Relaxed structures from a DFT study of these cases:
- C on O's site with added H near the interface of amorphous Al2O3 on amorphous InGa3Zn2O8
- C on O's site near the interface of amorphous Al2O3 on amorphous InGa3Zn2O8

They can include metastable forms and reference structures, such as a clean host or a free molecule. Learned potentials proposed many of the starting structures, and made any amorphous part.

A periodic cell (Al52CGa30In10O157Zn20, charge +1, net moment 1 μB), relaxed in r2SCAN:
270
Lattice="11 0 0 0 11 0 0 0 25.3497" pbc="T T T"
Ga 8.395 3.829 0.178
O 7.855 9.362 0.252
O 0.338 9.886 0.266
In 2.567 3.894 0.429
Zn 7.329 0.274 0.564
Zn 3.659 0.656 0.698
O 5.651 7.177 0.752
Ga 9.621 9.089 0.893
Ga 5.594 5.221 0.996
Ga 3.493 7.326 1.042
O 8.977 5.407 1.067
O 5.858 3.178 1.235
O 3.735 5.447 1.171
In 10.994 6.166 1.165
O 1.552 7.692 1.199
O 9.101 2.734 1.508
Zn 0.036 2.868 1.62
O 0.471 0.987 1.71
O 3.084 2.288 1.698
O 3.404 10.051 1.731
Zn 1.548 9.672 1.85
O 9.081 10.479 2.15
O 6.325 0.366 2.218
O 0.841 4.484 2.288
O 9.915 7.753 2.273
Ga 6.087 2.107 2.676
Zn 8.332 6.333 2.666
O 6.067 5.495 2.838
O 3.987 7.765 2.851
Ga 10.405 0.349 3.064
Zn 8.851 3.5 3.188
O 7.354 7.909 3.191
Ga 5.686 7.269 3.435
In 7.387 9.958 3.382
Ga 2.906 2.003 3.479
Ga 3.934 9.808 3.472
O 0.504 9.832 3.553
Ga 10.787 8.1 3.862
O 7.355 2.447 3.991
O 4.721 2.562 3.958
Zn 4.831 4.609 3.976
Ga 1.309 4.854 4.026
O 1.043 6.765 3.978
O 2.981 0.33 4.128
O 8.958 5.126 4.109
O 10.04 1.764 4.211
O 5.543 9.675 4.351
Zn 2.902 7.142 4.509
O 1.765 2.922 4.561
O 3.131 5.179 4.692
O 8.583 10.626 4.986
O 3.119 8.937 5.124
Zn 1.713 10.303 5.11
Ga 8.357 1.448 5.224
O 5.222 7.142 5.283
O 10.103 8.101 5.54
O 6.061 4.319 5.648
Ga 5.558 2.497 5.669
Zn 10.929 2.779 5.675
O 0.526 4.699 5.76
In 8.124 4.779 5.959
Ga 4.887 8.905 6.025
O 6.767 1.295 6.359
O 8.987 2.794 6.45
Zn 10.844 6.418 6.363
In 2.458 3.996 6.504
In 8.912 9.374 6.641
O 0.614 10.423 6.64
Zn 5.173 5.839 6.67
O 4.094 2.624 6.817
O 4.659 10.558 6.989
O 6.891 9.025 7.087
O 9.159 6.028 7.207
O 1.025 2.539 7.419
O 1.274 7.183 7.411
Zn 1.59 0.693 7.64
Ga 0.786 8.88 7.694
Ga 6.411 10.799 7.699
O 3.481 5.323 7.751
O 4.299 8.091 7.815
O 8.467 0.097 8.113
O 7.358 4.414 8.228
In 7.999 2.245 8.328
C 6.319 5.29 8.358
Ga 4.379 1.975 8.505
O 10.05 8.973 8.458
Ga 3.893 9.847 8.59
O 6.094 1.425 8.848
Zn 2.693 7.018 8.778
In 6.161 7.711 8.813
O 3.12 0.723 8.858
Zn 9.157 5.2 8.907
O 2.076 9.448 8.859
Ga 0.301 2.737 9.144
Ga 4.653 4.906 9.199
O 9.562 3.29 9.383
O 5.637 9.895 9.454
O 0.142 0.866 9.563
Ga 9.495 10.923 9.745
O 4.202 3.247 9.835
O 1.455 3.982 9.873
Ga 9.482 8.005 9.941
O 4.408 6.532 10.082
O 7.72 7.601 10.11
O 9.944 6.27 10.299
Zn 1.815 10.979 10.267
O 8.211 1.09 10.536
Zn 6.288 0.373 10.627
O 1.76 7.071 10.63
Ga 2.786 3.306 11.005
O 9.826 9.534 11.014
In 0.594 5.455 11.241
O 2.949 9.802 11.282
O 2.251 1.635 11.493
In 9.11 2.613 11.706
Zn 7.82 6.335 11.69
Ga 4.339 6.414 11.913
Ga 2.087 8.344 11.93
O 5.234 1.05 12.091
O 10.89 3.598 12.074
O 8.101 4.467 12.098
O 3.393 4.689 12.101
O 6.033 6.892 12.414
Zn 3.62 0.122 12.515
O 10.208 1.027 12.826
Ga 0.99 1.401 12.86
Ga 9.806 9.139 12.886
O 3.388 7.53 13.035
O 8.474 7.844 12.97
O 0.562 8.364 13.059
O 0.609 5.668 13.336
Ga 6.125 1.877 13.439
O 1.937 10.957 13.524
O 7.971 2.118 13.609
Ga 6.717 8.234 13.555
O 5.934 3.691 13.672
Zn 4.06 4.12 13.791
Al 7.777 4.116 13.813
O 6.535 10.036 13.779
Al 0.12 4.062 13.869
O 1.335 2.75 14
Al 0.679 7.085 14.322
O 9.678 10.03 14.488
Ga 9.386 0.939 14.606
O 9.482 4.015 14.582
O 7.468 5.622 14.788
Al 3.717 7.527 14.882
O 4.173 5.718 15.009
O 5.479 1.361 15.137
O 5.751 7.619 15.103
O 3.402 9.321 15.139
Al 2.023 10.454 15.186
O 2.069 6.837 15.32
Al 6.447 10.839 15.322
O 10.318 7.285 15.381
O 3.277 3.431 15.517
Al 5.852 5.797 15.629
Al 8.752 6.5 15.741
Al 1.48 2.512 15.8
O 0.815 4.295 15.807
O 8.03 0.391 15.919
O 10.532 1.912 15.865
Al 2.509 5.144 15.852
O 2.306 0.959 16.044
Al 9.952 8.998 15.993
O 8.259 8.225 16.099
O 0.691 9.646 16.06
Al 4.784 2.705 16.186
Al 9.805 3.563 16.375
O 5.818 4.134 16.483
O 5.759 9.805 16.545
Al 6.604 8.215 16.759
Al 4.099 9.366 16.789
O 9.013 5.183 16.931
O 8.118 2.876 16.963
O 4.082 7.643 17.02
O 6.713 6.372 17.185
Al 7.341 4.428 17.371
Al 8.011 1.216 17.492
O 2.627 5.295 17.596
O 4.362 1.956 17.682
O 2.931 10.212 17.666
O 1.604 2.583 17.757
Al 1.186 9.626 17.791
Al 2.738 1.04 17.922
O 10.251 9.126 18.11
O 10.384 3.478 18.183
Al 2.916 6.964 18.153
O 6.594 0.618 18.347
O 1.467 7.961 18.253
Al 1.275 4.337 18.365
O 9.431 0.831 18.479
Al 10.99 1.818 18.537
O 6.92 8.536 18.485
O 0.963 0.227 18.582
O 0.204 5.73 18.596
Al 9.541 5.059 18.947
Al 7.327 6.835 18.946
Al 10.825 7.436 18.969
O 7.584 4.781 19.092
O 9.074 6.866 19.083
Al 5.202 1.559 19.227
Al 9.545 10.269 19.349
Al 6.458 10.061 19.405
O 4.793 9.355 19.632
O 3.455 0.946 19.688
O 3.55 6.791 19.771
O 6.045 2.904 20.14
O 2.004 4.239 20.061
O 6.048 6.441 20.113
O 0.562 1.912 20.247
O 8.054 10.102 20.228
Al 1.087 0.163 20.476
Al 6.234 4.694 20.534
O 5.781 0.454 20.635
Al 4.993 7.837 20.629
O 2.19 9.74 20.59
O 9.875 4.698 20.669
O 0.262 7.494 20.69
Al 3.868 10.472 20.678
Al 3.045 5.494 20.829
O 10.537 10.338 20.776
Al 1.431 3.024 21.235
O 4.468 4.6 21.408
Al 6.668 1.799 21.48
Al 0.141 5.814 21.538
Al 1.822 8.145 21.527
O 6.34 8.618 21.588
O 8.351 2.333 21.935
O 1.898 6.254 21.923
O 3.688 8.193 21.885
Al 7.718 9.575 21.889
O 7.282 4.864 22.036
Al 8.962 4.185 22.121
O 1.116 0.41 22.279
O 2.796 2.44 22.256
O 0.545 3.994 22.365
O 4.019 10.919 22.492
Al 10.734 10.171 22.589
Al 4.237 3.379 22.67
O 9.204 9.046 22.716
O 5.72 2.432 22.849
O 9.884 5.998 22.788
O 7.224 0.103 22.851
Al 2.594 0.817 23.044
O 0.933 8.829 23.035
Al 6.67 5.753 23.45
O 5.103 6.389 23.449
Al 8.587 1.398 23.452
Al 9.345 7.457 23.535
Al 4.304 7.905 23.485
Al 5.491 10.791 23.502
O 10.063 0.472 23.876
O 9.37 3.676 23.894
Al 0.134 3.953 24.035
O 7.677 7.101 24.04
O 5.484 9.135 24.141
O 4.137 3.451 24.437
O 2.23 0.531 24.708
O 2.999 8.01 24.663
O 7.606 1.942 24.84
Al 5.8 2.611 24.77
O 6.71 4.553 24.821
Al 1.179 8.38 24.773
O 5.284 0.823 24.939
O 0.653 2.586 25.034
O 1.014 5.152 24.966
O 10.369 7.707 24.968
Al 6.664 8.173 25.06
Al 0.507 0.737 25.201

A periodic cell (Al52CGa30In10O157Zn20, charge +2), relaxed in r2SCAN:
270
Lattice="11 0 0 0 11 0 0 0 25.3497" pbc="T T T"
Ga 8.374 3.828 0.205
O 7.84 9.368 0.274
O 0.342 9.892 0.272
In 2.584 3.907 0.418
Zn 7.262 0.271 0.494
Zn 3.666 0.665 0.698
O 5.672 7.19 0.793
Ga 9.619 9.101 0.886
Ga 5.602 5.234 1
Ga 3.489 7.334 1.047
O 8.976 5.406 1.05
O 5.883 3.201 1.237
O 3.743 5.459 1.179
In 10.992 6.175 1.154
O 1.552 7.695 1.208
O 9.145 2.722 1.488
Zn 0.08 2.878 1.613
O 0.503 0.996 1.719
O 3.102 2.305 1.699
O 3.407 10.067 1.744
Zn 1.554 9.666 1.851
O 6.349 0.399 2.214
O 9.106 10.462 2.169
O 0.842 4.507 2.293
O 9.909 7.749 2.267
Zn 8.332 6.346 2.643
Ga 6.106 2.134 2.681
O 6.062 5.497 2.863
O 3.979 7.777 2.867
Ga 10.426 0.349 3.056
Zn 8.908 3.469 3.169
O 7.361 7.902 3.243
In 7.386 9.96 3.346
Ga 5.681 7.277 3.427
Ga 2.907 2.013 3.474
Ga 3.934 9.83 3.482
O 0.512 9.827 3.563
Ga 10.767 8.11 3.859
O 7.37 2.492 4.008
O 4.726 2.583 3.963
Zn 4.805 4.628 3.985
Ga 1.296 4.867 4.032
O 1.024 6.779 4.024
O 2.985 0.349 4.148
O 9.014 5.119 4.056
O 10.037 1.748 4.221
O 5.545 9.709 4.36
Zn 2.89 7.163 4.518
O 1.767 2.934 4.56
O 3.116 5.199 4.707
O 8.536 10.612 4.997
O 3.116 8.955 5.149
Zn 1.708 10.32 5.116
Ga 8.345 1.432 5.219
O 5.204 7.181 5.299
O 10.052 8.084 5.534
Ga 5.541 2.509 5.671
Zn 10.95 2.756 5.67
O 6.061 4.338 5.685
O 0.514 4.69 5.771
In 8.15 4.718 5.858
Ga 4.88 8.942 6.026
O 6.74 1.291 6.342
Zn 10.799 6.408 6.326
O 8.977 2.766 6.463
In 2.463 4.023 6.502
In 8.835 9.336 6.623
O 0.566 10.422 6.618
Zn 5.318 5.954 6.707
O 4.093 2.654 6.836
O 4.619 10.569 7.018
O 6.816 9.03 7.145
O 9.099 5.959 7.174
O 1.029 2.548 7.422
O 1.206 7.177 7.416
Zn 1.52 0.68 7.655
Ga 0.72 8.881 7.67
Ga 6.378 10.842 7.67
O 3.514 5.353 7.76
O 4.238 8.115 7.897
O 8.433 0.07 8.104
O 7.285 4.308 8.232
C 6.252 5.018 8.258
In 8.055 2.186 8.359
O 9.983 8.965 8.442
Ga 4.355 1.965 8.507
Ga 3.809 9.89 8.613
Zn 2.659 7.017 8.724
O 6.085 1.434 8.836
O 3.079 0.734 8.862
Zn 9.278 5.24 8.886
O 1.981 9.485 8.852
In 6.029 7.902 9.006
Ga 0.305 2.758 9.144
Ga 4.584 4.854 9.224
O 9.57 3.341 9.359
O 0.108 0.876 9.543
O 5.573 9.945 9.525
Ga 9.481 10.901 9.723
O 4.183 3.2 9.874
O 1.482 3.977 9.873
O 7.725 7.285 9.921
Ga 9.431 7.978 9.921
O 4.622 6.474 10.099
O 10.089 6.315 10.246
Zn 1.777 10.995 10.284
O 8.222 1.131 10.495
Zn 6.278 0.456 10.638
O 1.962 7.003 10.641
Ga 2.767 3.273 11.046
O 9.71 9.51 10.989
O 2.96 9.805 11.243
In 0.666 5.464 11.254
O 2.226 1.604 11.504
In 9.134 2.612 11.725
Zn 7.77 6.304 11.728
Ga 4.331 6.409 11.929
Ga 2.121 8.347 11.922
O 5.219 1.067 12.11
O 10.906 3.612 12.064
O 8.103 4.456 12.092
O 3.4 4.683 12.098
O 6.022 6.949 12.402
Zn 3.631 0.093 12.524
O 10.21 1.005 12.813
Ga 0.994 1.357 12.896
O 8.448 7.853 12.911
Ga 9.797 9.125 12.876
O 3.402 7.546 13.047
O 0.554 8.336 12.992
O 0.65 5.661 13.332
Ga 6.128 1.876 13.461
O 1.949 10.909 13.529
O 7.979 2.109 13.602
Ga 6.715 8.253 13.576
O 5.945 3.694 13.661
Zn 4.073 4.117 13.8
Al 7.785 4.112 13.815
O 6.535 10.054 13.788
Al 0.14 4.06 13.872
O 1.35 2.735 13.988
Al 0.692 7.09 14.306
O 9.683 10.016 14.473
Ga 9.384 0.927 14.61
O 9.49 4.013 14.566
O 7.473 5.628 14.77
Al 3.728 7.534 14.909
O 4.18 5.721 15.001
O 5.76 7.62 15.111
O 5.485 1.365 15.154
O 3.43 9.327 15.154
Al 2.047 10.446 15.211
O 2.072 6.847 15.317
O 10.315 7.286 15.342
Al 6.447 10.841 15.342
O 3.282 3.434 15.515
Al 5.859 5.795 15.63
Al 8.756 6.495 15.737
O 10.536 1.909 15.843
Al 1.489 2.514 15.797
O 0.82 4.295 15.776
Al 2.509 5.149 15.845
O 8.04 0.381 15.922
O 2.317 0.966 16.038
Al 9.959 8.993 15.992
O 8.267 8.222 16.089
O 0.697 9.638 16.055
Al 4.782 2.707 16.201
Al 9.803 3.554 16.365
O 5.824 4.133 16.476
O 5.771 9.796 16.56
Al 6.621 8.209 16.767
Al 4.112 9.361 16.819
O 8.119 2.869 16.945
O 9.018 5.176 16.917
O 4.075 7.632 17.014
O 6.726 6.365 17.181
Al 7.346 4.42 17.37
Al 8.011 1.215 17.496
O 2.626 5.292 17.588
O 4.361 1.963 17.698
O 1.602 2.587 17.749
O 2.922 10.216 17.656
Al 1.18 9.624 17.794
Al 2.736 1.044 17.928
O 10.249 9.126 18.104
O 10.383 3.476 18.173
Al 2.909 6.958 18.155
O 6.593 0.617 18.343
O 1.465 7.962 18.26
Al 1.284 4.335 18.372
O 9.434 0.833 18.475
Al 10.988 1.818 18.539
O 6.929 8.523 18.491
O 0.961 0.23 18.576
O 0.211 5.729 18.586
Al 9.549 5.056 18.933
Al 7.328 6.821 18.954
Al 10.825 7.432 18.973
O 7.593 4.764 19.09
O 9.076 6.857 19.072
Al 5.204 1.561 19.243
Al 9.541 10.271 19.35
Al 6.45 10.051 19.402
O 4.779 9.334 19.603
O 3.432 0.949 19.691
O 3.545 6.783 19.768
O 2.012 4.238 20.063
O 6.042 6.414 20.106
O 0.563 1.914 20.244
O 6.062 2.868 20.181
O 8.048 10.116 20.225
Al 1.095 0.163 20.471
Al 6.236 4.664 20.539
O 5.74 0.42 20.615
Al 4.993 7.825 20.614
O 2.193 9.736 20.59
O 9.888 4.716 20.658
O 0.251 7.488 20.7
Al 3.879 10.472 20.666
Al 3.048 5.494 20.837
O 10.541 10.338 20.771
Al 1.441 3.018 21.231
O 4.472 4.602 21.417
Al 6.692 1.707 21.538
Al 0.145 5.811 21.544
Al 1.82 8.149 21.527
O 6.346 8.602 21.562
O 8.371 2.357 21.921
O 1.895 6.253 21.929
O 3.691 8.18 21.881
Al 7.698 9.599 21.892
O 7.287 4.878 22.038
Al 8.96 4.202 22.086
O 1.111 0.417 22.275
O 2.799 2.44 22.262
O 0.546 3.988 22.359
O 4.006 10.91 22.491
Al 10.723 10.189 22.587
Al 4.246 3.372 22.666
O 9.192 9.066 22.728
O 7.146 0.125 22.785
O 9.878 5.958 22.82
O 5.725 2.433 22.86
Al 2.591 0.813 23.039
O 0.926 8.838 23.034
Al 6.669 5.766 23.445
Al 8.77 1.671 23.523
O 5.101 6.397 23.494
Al 9.345 7.46 23.525
Al 4.299 7.911 23.484
Al 5.48 10.79 23.491
O 10.097 0.528 23.901
O 9.389 3.559 23.884
Al 0.157 3.955 24.03
O 7.679 7.112 24.037
O 5.481 9.136 24.142
O 4.147 3.456 24.438
O 2.245 0.527 24.708
O 2.998 8.021 24.67
O 7.606 1.973 24.845
Al 5.806 2.619 24.758
O 6.723 4.569 24.818
Al 1.178 8.391 24.769
O 5.301 0.819 24.948
O 0.695 2.599 25.038
O 1.015 5.162 24.962
O 10.368 7.714 24.964
Al 6.661 8.174 25.059
Al 0.53 0.741 25.207

A periodic cell (Al52CGa30In10O157Zn20, charge +1, net moment 1 μB), relaxed in r2SCAN:
270
Lattice="11 0 0 0 11 0 0 0 25.3497" pbc="T T T"
Ga 8.366 3.842 0.223
O 7.852 9.366 0.256
O 0.343 9.892 0.269
In 2.573 3.897 0.43
Zn 7.284 0.266 0.499
Zn 3.665 0.656 0.702
O 5.648 7.185 0.75
Ga 9.622 9.095 0.894
Ga 5.592 5.233 0.992
Ga 3.498 7.336 1.039
O 8.983 5.42 1.051
O 5.878 3.188 1.23
O 3.735 5.455 1.168
In 0.003 6.176 1.166
O 1.557 7.698 1.198
O 9.118 2.744 1.516
Zn 0.052 2.874 1.634
O 0.485 0.995 1.721
O 3.099 2.292 1.699
O 3.411 10.049 1.73
Zn 1.554 9.667 1.854
O 6.339 0.371 2.198
O 9.103 10.468 2.159
O 0.854 4.495 2.285
O 9.923 7.75 2.272
Ga 6.097 2.107 2.669
Zn 8.339 6.33 2.67
O 6.073 5.501 2.833
O 3.993 7.767 2.852
Ga 10.419 0.345 3.072
Zn 8.874 3.475 3.215
O 7.362 7.911 3.183
Ga 5.694 7.276 3.435
In 7.397 9.963 3.364
Ga 2.916 2.005 3.479
Ga 3.942 9.808 3.473
O 0.519 9.83 3.56
Ga 10.793 8.101 3.862
O 7.359 2.437 3.992
O 4.731 2.564 3.954
Zn 4.842 4.612 3.975
Ga 1.319 4.858 4.027
O 1.052 6.769 3.979
O 2.991 0.331 4.128
O 8.964 5.12 4.107
O 10.044 1.765 4.213
O 5.556 9.675 4.344
Zn 2.912 7.144 4.512
O 1.771 2.925 4.556
O 3.141 5.181 4.693
O 8.586 10.622 4.984
O 3.133 8.939 5.125
Zn 1.728 10.304 5.117
Ga 8.358 1.44 5.232
O 5.234 7.144 5.282
O 10.103 8.096 5.537
O 6.068 4.32 5.645
Ga 5.564 2.496 5.666
Zn 10.934 2.78 5.679
O 0.532 4.7 5.758
In 8.129 4.778 5.96
Ga 4.905 8.907 6.025
O 6.77 1.296 6.364
Zn 10.847 6.418 6.365
O 8.991 2.792 6.45
In 2.463 3.996 6.504
In 8.91 9.368 6.637
O 0.617 10.42 6.638
Zn 5.175 5.84 6.669
O 4.099 2.625 6.814
O 4.666 10.558 6.988
O 6.89 9.022 7.086
O 9.163 6.027 7.208
O 1.028 2.541 7.419
O 1.278 7.182 7.411
Zn 1.583 0.691 7.647
Ga 0.788 8.878 7.695
Ga 6.415 10.798 7.705
O 3.484 5.324 7.751
O 4.302 8.091 7.815
O 8.467 0.094 8.111
O 7.361 4.412 8.226
In 8 2.245 8.331
C 6.319 5.286 8.356
Ga 4.38 1.974 8.503
O 10.05 8.969 8.455
Ga 3.895 9.847 8.586
Zn 2.696 7.019 8.781
In 6.158 7.707 8.818
O 3.122 0.721 8.855
O 6.095 1.426 8.852
Zn 9.158 5.2 8.91
O 2.078 9.448 8.86
Ga 0.302 2.738 9.145
Ga 4.654 4.904 9.2
O 9.564 3.29 9.382
O 5.64 9.896 9.453
O 0.145 0.864 9.557
Ga 9.496 10.922 9.744
O 4.2 3.245 9.833
O 1.457 3.981 9.873
Ga 9.482 8.004 9.94
O 4.412 6.531 10.083
O 7.721 7.593 10.107
O 9.949 6.27 10.298
Zn 1.821 10.979 10.269
O 8.213 1.09 10.535
Zn 6.287 0.374 10.629
O 1.766 7.069 10.632
Ga 2.786 3.303 11.007
O 9.824 9.532 11.012
In 0.597 5.454 11.242
O 2.951 9.799 11.285
O 2.25 1.632 11.494
In 9.111 2.611 11.708
Zn 7.819 6.333 11.692
Ga 4.338 6.412 11.916
Ga 2.088 8.343 11.933
O 5.234 1.047 12.095
O 10.891 3.597 12.073
O 8.1 4.464 12.097
O 3.394 4.686 12.102
O 6.032 6.89 12.415
Zn 3.623 0.115 12.523
O 10.209 1.024 12.825
Ga 0.991 1.396 12.863
Ga 9.804 9.136 12.885
O 3.388 7.528 13.039
O 8.471 7.844 12.969
O 0.56 8.361 13.058
O 0.61 5.666 13.335
Ga 6.125 1.872 13.444
O 1.939 10.953 13.529
O 7.971 2.114 13.609
Ga 6.715 8.231 13.558
O 5.934 3.688 13.671
Zn 4.059 4.115 13.794
Al 7.776 4.113 13.812
O 6.53 10.032 13.783
Al 0.122 4.061 13.868
O 1.336 2.748 13.998
Al 0.678 7.084 14.323
O 9.676 10.027 14.487
Ga 9.384 0.936 14.607
O 9.481 4.013 14.579
O 7.467 5.619 14.787
Al 3.716 7.526 14.889
O 4.171 5.714 15.009
O 5.476 1.357 15.142
O 5.749 7.614 15.106
O 3.403 9.32 15.145
Al 2.024 10.452 15.194
O 2.066 6.835 15.322
Al 6.443 10.834 15.328
O 10.315 7.283 15.379
O 3.275 3.428 15.519
Al 5.849 5.791 15.628
Al 8.749 6.497 15.74
Al 1.48 2.511 15.799
O 0.813 4.293 15.802
O 8.029 0.386 15.919
O 10.531 1.909 15.862
Al 2.507 5.142 15.851
O 2.307 0.96 16.046
Al 9.948 8.996 15.993
O 8.257 8.221 16.099
O 0.688 9.644 16.062
Al 4.78 2.699 16.192
Al 9.802 3.558 16.37
O 5.816 4.128 16.481
O 5.758 9.797 16.55
Al 6.603 8.208 16.76
Al 4.097 9.362 16.8
O 9.011 5.179 16.929
O 8.117 2.872 16.954
O 4.073 7.637 17.019
O 6.712 6.363 17.185
Al 7.338 4.422 17.369
Al 8.006 1.214 17.492
O 2.623 5.292 17.595
O 4.361 1.958 17.693
O 2.924 10.213 17.666
O 1.599 2.584 17.756
Al 1.18 9.626 17.794
Al 2.734 1.042 17.926
O 10.244 9.126 18.115
O 10.381 3.479 18.18
Al 2.906 6.961 18.154
O 6.59 0.615 18.345
O 1.461 7.963 18.262
Al 1.27 4.337 18.364
O 9.427 0.833 18.477
Al 10.985 1.817 18.535
O 6.914 8.523 18.486
O 0.956 0.228 18.58
O 0.202 5.735 18.585
Al 9.54 5.061 18.931
Al 7.317 6.824 18.95
Al 10.816 7.437 18.972
O 7.585 4.764 19.09
O 9.065 6.862 19.078
Al 5.203 1.56 19.241
Al 6.443 10.049 19.399
Al 9.535 10.273 19.352
O 4.775 9.334 19.614
O 3.428 0.952 19.692
O 3.537 6.784 19.77
O 1.994 4.241 20.063
O 6.033 6.411 20.103
O 0.554 1.913 20.245
O 6.065 2.864 20.181
O 8.04 10.112 20.224
Al 1.087 0.164 20.472
Al 6.233 4.661 20.536
O 5.735 0.42 20.614
Al 4.988 7.822 20.617
O 2.186 9.739 20.591
O 9.882 4.719 20.656
O 0.246 7.491 20.7
Al 3.873 10.474 20.666
Al 3.04 5.49 20.833
O 10.532 10.342 20.776
Al 1.429 3.019 21.231
O 4.463 4.592 21.405
Al 6.691 1.702 21.543
Al 0.139 5.814 21.541
Al 1.816 8.151 21.527
O 6.347 8.589 21.563
O 8.371 2.358 21.927
O 1.889 6.251 21.928
O 3.684 8.183 21.881
Al 7.691 9.596 21.892
O 7.285 4.876 22.036
Al 8.96 4.207 22.088
O 1.106 0.419 22.276
O 2.79 2.445 22.263
O 0.529 3.983 22.362
O 3.999 10.913 22.491
Al 10.718 10.193 22.592
Al 4.24 3.374 22.668
O 9.187 9.067 22.729
O 7.131 0.12 22.776
O 9.871 5.961 22.816
O 5.722 2.437 22.86
Al 2.585 0.818 23.041
O 0.921 8.839 23.033
Al 6.666 5.765 23.442
Al 8.78 1.692 23.534
O 5.093 6.383 23.456
Al 9.342 7.462 23.529
Al 4.3 7.902 23.48
Al 5.472 10.788 23.49
O 10.095 0.533 23.904
O 9.382 3.565 23.894
Al 0.152 3.958 24.038
O 7.674 7.11 24.033
O 5.48 9.132 24.133
O 4.139 3.453 24.439
O 2.24 0.535 24.709
O 2.996 8.017 24.658
O 7.605 1.967 24.847
Al 5.799 2.611 24.761
O 6.721 4.572 24.819
Al 1.178 8.39 24.769
O 5.292 0.817 24.941
O 0.68 2.602 25.048
O 1.014 5.166 24.96
O 10.368 7.713 24.963
Al 6.663 8.178 25.056
Al 0.526 0.743 25.218
